At the r2SCAN+rVV10 level, La8As4P3S (R-3m) shows an average QTAIM atomic volume of La of 22.7 Å^3, an average QTAIM atomic volume of As of 35.0 Å^3, an average QTAIM atomic volume of P of 33.2 Å^3 and an average QTAIM atomic volume of S of 30.5 Å^3.
At the r2SCAN+rVV10 level, BaAg2BiP (P4/nmm, #129) shows a calculated E_gap of 0.0 eV.
At the DFT (r2SCAN) level, FeNiB2 (Amm2) shows a highest spin moment in any atom-centred sphere of 1.80 μ_B.
At the r2SCAN+U level, cebaite-(Ce) (Ba3Ce2(CO3)5F2) shows a hydrostatic pressure coefficient of the energy gap of -7.4 meV/GPa, a calculated hydrostatic deformation potential of the gap (dE_g/dlnV) of 0.53 eV, a calculated derivative of the smallest direct gap with respect to ln V of 0.52 eV, a logarithmic volume derivative of the magnetic moment of 0.02 and an incompressibility K of 72.7 GPa.
According to r2SCAN+U shifted to the HSE06 gap, NaFeZr2F11 (C2/m) has a photon energy at which the direct absorption coefficient reaches 1 μm⁻¹ of 4.93 eV, a calculated absorption onset relative to the band gap of 1.13 eV, a photon energy at which the direct absorption coefficient reaches 10 μm⁻¹ of 8.11 eV, a direct absorption coefficient at 589 nm of 0.00 per μm and a theoretical maximum power conversion efficiency of a 0.5 μm thick solar cell from direct absorption of 0.0 %.
According to DFT (r2SCAN), TaNb6Ir (Pm-3, #200) has a Ta 5d partial density of states at the Fermi level per eV per Ta atom of 1.35, a Nb 4d partial density of states at the Fermi level per eV per Nb atom of 0.90 and an Ir 5d partial density of states at the Fermi level per eV per Ir atom of 0.31.
According to DFT (r2SCAN), NbRh6Sn (P4/mmm, #123) has a maximum ρλ over the transport axes of 18.0 ×10⁻¹⁶ Ω m².
According to DFT (r2SCAN), Sr2Rh4AgSn3 (P-4m2) has a cell volume per atom of 22 Å³/atom.
According to DFT (r2SCAN), ScPd7As2 (I4/mmm) has a bulk elastic modulus of 154 GPa.
According to hybrid DFT (HSE06), Ba3Mg2Sb4 (C2/m, #12) has a calculated E_gap of 0.0 eV.
According to r2SCAN+U, InWO4 (Cmmm, #65) has an abs(m_spin) on W (SOC) of 0.44 μ_B and a total spin mag. moment incl. SO coupling of 0.99 μB per formula unit.
At the DFT (r2SCAN) level, TiV4W3 (P4/mmm, #123) shows a net spin moment of 0.3 Bohr magnetons per atom.